compound & case & functional & remark & net Bader charge on the adsorbate [e] & work function change on adsorption [eV] & highest harmonic wavenumber of the adsorbate [cm-1] \\
\hline
CO on Ru(0001) with 9.8 preadsorbed O atoms per nm² & slab cell with a surface area of 1.02 nm² & rev-vdW-DF2 & - & -0.10 & 0.01 & 2013 \\
CN on Mo(110) with 10.7 preadsorbed O atoms per nm² & slab cell with a surface area of 1.12 nm² & rev-vdW-DF2 & the layer has a lower arrangement that the search missed & -1.10 & 0.22 & 1540 \\